Simulation summary

compound	system	functional	remark	change in ionisation energy from the bare film (from the bulk band edge, mean of both faces) [eV]
free-standing (100) slab of nonpolar orthorhombic (Pbcn) ZrO2 with 6 cation layers	indexed on a 5.0 × 5.6 × 5.2 Å cell, with 2 H2O taken up on each face per 29 Å² cell	r²SCAN+rVV10	not checked against measurements; the Pbcn crystal isn't quite a minimum; the bare film is only metastable; sensitive to the arrangement of H	-1.66